{"formula": "YGeTaO6", "sg": "P312, No. 149", "xc": "N12", "computed smallest direct gap [eV]": 3.683}
{"formula": "barium strontium zirconium oxide BaSrZr2O6", "sg": "Amm2, No. 38", "case": "-2% biaxial strain parallel to (100)", "xc": "GGA-PBEsol", "remark": "doubtful: the result may have an error that comes from the set-up or the analysis", "mean electron effective mass [electron masses]": 0.48}
{"formula": "coesite (SiO2)", "sg": "C2/c, No. 15", "case": "under uniaxial strain of -0.8% in the [001] direction", "measured": "unstrained SiO2 (amorphous, fused silica): band gap = 9.0 eV (298 K)", "xc": "DD-RSH-CAM", "remark": "doubtful: a label or description may not fit the structure that was computed", "computed band gap [eV]": 10.5}
{"formula": "niobium chromium aluminum carbide NbCr3Al2C2", "sg": "P3m1, No. 156", "case": "(0001) biaxial strain, ε_∥ = -3%, ε_⊥ = 0", "xc": "HISS", "energy relative to the unstrained cell [meV/atom]": 37.26, "mean in-plane stress, positive in tension [GPa]": -18.21}
{"formula": "strontium copper zinc antimonide Sr2CuZn2Sb3", "sg": "P63/mmc, No. 194", "xc": "r²SCAN", "formation energy [eV per atom]": -0.7}
{"formula": "ScAl2BN4", "sg": "R3m, No. 160", "xc": "rev-vdW-DF2", "computed band gap [eV]": 2.8}
{"formula": "Sc6SeTe8", "sg": "P3m1, No. 156", "xc": "HSE06", "computed smallest direct gap [eV]": 1.818}
{"formula": "rubidium lead chloride RbPbCl3", "sg": "R-3, No. 148", "case": "+1.6% biaxial strain parallel to (11-20)", "xc": "r²SCAN", "energy relative to the unstrained cell [meV/atom]": 0.574, "mean in-plane stress, positive in tension [GPa]": 0.199}